Computed values

Zn4HgS2Te3 (R3m) ((0001)-plane biaxial strain: +1%) was studied in BEEF-vdW, where its E_strain equals 1.125 meV/atom and its mean in-plane normal stress in the tension-positive convention equals 0.770 GPa.
A 2D slab of ZrSiTe (uniaxially strained by +1% along a shortest lattice vector) was studied in r2SCAN, where its E_strain equals 1.262 meV/atom and its uniaxial stress as force per unit width (positive for tension) equals 1.815 N/m.